When SrCa2Ga2Al2 in R-3m is calculated with r²SCAN, the colour CIELAB (L*) is 83, the colour CIELAB (a*) is -2, the colour CIELAB (b*) is 5 and the colour CIELAB (C*) is 6.
When Co2ZnSi in Fm-3m is calculated with r²SCAN, the colour CIELAB (L*) is 75, the colour CIELAB (a*) is -1, the colour CIELAB (b*) is 6 and the colour CIELAB (C*) is 6.
When Ca2Ni3Ge in P6_3/mmc is calculated with r²SCAN, the colour CIELAB (L*) is 77, the colour CIELAB (a*) is 6, the colour CIELAB (b*) is 3 and the colour CIELAB (C*) is 6.
We ran r²SCAN on Ca3Pd6In2 in Im-3m and found that its colour CIELAB (L*) is 79, its colour CIELAB (a*) is 1, its colour CIELAB (b*) is 11 and its colour CIELAB (C*) is 11.
When HgSn2As2 in R-3m is calculated with r2SCAN+rVV10, the colour CIELAB (L*) is 82, the colour CIELAB (a*) is -6, the colour CIELAB (b*) is -6 and the colour CIELAB (C*) is 9.
We ran r²SCAN on BaSrAg10 in Pmmm and found that its colour CIELAB (L*) is 90, its colour CIELAB (a*) is 0.00, its colour CIELAB (b*) is 5 and its colour CIELAB (C*) is 5.
When Sc2RuAg in P4/mmm is calculated with r²SCAN, the colour CIELAB (L*) is 73, the colour CIELAB (a*) is 7, the colour CIELAB (b*) is 4 and the colour CIELAB (C*) is 8.
When Bi2PtO4 in P4/ncc is calculated with r²SCAN, the colour CIELAB (L*) is 54, the colour CIELAB (a*) is -2, the colour CIELAB (b*) is -3 and the colour CIELAB (C*) is 4.
We ran r²SCAN on MnSiB in P2_1/m and found that its colour CIELAB (L*) is 75, its colour CIELAB (a*) is -2, its colour CIELAB (b*) is 2 and its colour CIELAB (C*) is 3.
When CuInGa in P4/nmm is calculated with r²SCAN, the colour CIELAB (L*) is 90, the colour CIELAB (a*) is -5, the colour CIELAB (b*) is -4 and the colour CIELAB (C*) is 7.
We ran r2SCAN+rVV10 on GaZr4Se8 in R-3m and found that its colour CIELAB (L*) is 71, its colour CIELAB (a*) is -10, its colour CIELAB (b*) is 9 and its colour CIELAB (C*) is 13.
When Ti3ZnC in C2/m is calculated with r²SCAN, the colour CIELAB (L*) is 75, the colour CIELAB (a*) is 0.00, the colour CIELAB (b*) is 4 and the colour CIELAB (C*) is 4.